titanium carbide [Fm-3m, #225], interstitial Cl atom, Cl kicks out one C and occupies its site, Cl2 partial pressure of 1 bar, neglecting compound formation | RPBE on rescaled r²SCAN geometries (remark: not checked against measurements; the lowest interstitial has a host atom off its site, which may take a high barrier to reach) | log₁₀ ceq (dissolved Cl atoms per host atom, T = 100 °C) -56.8 | log₁₀ ceq (dissolved Cl atoms per host atom, T = 400 °C) -33.1 | log₁₀ ceq (dissolved Cl atoms per host atom, T = 800 °C) -22.1